{"formula": "KPu4Cl12", "sg": "Im-3", "xc": "r²SCAN+U", "quadrupole coupling size (Cl) [MHz]": 11.5, "highest NQR line (Cl) [MHz]": 5.77}